Calculated properties

formula & case & theory & result \\
\hline
isolated neutral K–Pt atom pair & lowest electronic state found & scalar-relativistic r2SCAN & energy of the highest occupied orbital at an internuclear distance of 0.7 Å -2.74 eV; energy of the highest occupied orbital at an internuclear distance of 0.8 Å -3.31 eV; energy of the highest occupied orbital at an internuclear distance of 0.9 Å -3.42 eV; energy of the highest occupied orbital at an internuclear distance of 1 Å -3.47 eV; energy of the highest occupied orbital at an internuclear distance of 1.1 Å -3.48 eV; energy of the highest occupied orbital at an internuclear distance of 1.2 Å -3.46 eV \\
isolated neutral B–Rh atom pair & lowest electronic state found & scalar-relativistic r2SCAN & energy of the highest occupied orbital at an internuclear distance of 0.125 Å -3.92 eV; energy of the highest occupied orbital at an internuclear distance of 0.15 Å -3.88 eV; energy of the highest occupied orbital at an internuclear distance of 0.2 Å -3.76 eV; energy of the highest occupied orbital at an internuclear distance of 0.25 Å -4.25 eV; energy of the highest occupied orbital at an internuclear distance of 0.3 Å -4.50 eV; energy of the highest occupied orbital at an internuclear distance of 0.35 Å -4.37 eV \\
isolated neutral Na–Si atom pair & lowest electronic state found & scalar-relativistic r2SCAN & energy of the highest occupied orbital at an internuclear distance of 0.1 Å -2.47 eV; energy of the highest occupied orbital at an internuclear distance of 0.125 Å -2.64 eV; energy of the highest occupied orbital at an internuclear distance of 0.15 Å -2.91 eV; energy of the highest occupied orbital at an internuclear distance of 0.2 Å -3.56 eV; energy of the highest occupied orbital at an internuclear distance of 0.25 Å -4.16 eV; energy of the highest occupied orbital at an internuclear distance of 0.3 Å -4.61 eV \\
isolated neutral Ti–Tc atom pair & lowest electronic state found & scalar-relativistic r2SCAN & energy of the highest occupied orbital at an internuclear distance of 0.25 Å -5.88 eV; energy of the highest occupied orbital at an internuclear distance of 0.3 Å -5.74 eV; energy of the highest occupied orbital at an internuclear distance of 0.35 Å -4.64 eV; energy of the highest occupied orbital at an internuclear distance of 0.4 Å -5.82 eV; energy of the highest occupied orbital at an internuclear distance of 0.45 Å -4.50 eV; energy of the highest occupied orbital at an internuclear distance of 0.5 Å -2.18 eV \\